Calculated properties

Formula & Symmetry & Theory & Result \\
\hline
thallium nickelate (TlNiO3) & Pnma, no. 62 & r²SCAN+U & nearest neighbours (Ni–O) 1.96 Å; nearest neighbours (Tl–O) 2.22 Å \\
Li2B2S7 & C2/c & r2SCAN & nearest neighbours (B–S) 1.90 Å; nearest neighbours (Li–S) 2.63 Å \\
Pd7O8 & Pm-3, no. 200 & r2SCAN & nearest neighbours (Pd–O) 2.01 Å \\
MnRhPdCu & Pma2, no. 28 & r2SCAN & nearest neighbours (Rh–Cu) 2.57 Å; nearest neighbours (Mn–Rh) 2.58 Å; nearest neighbours (Pd–Cu) 2.58 Å \\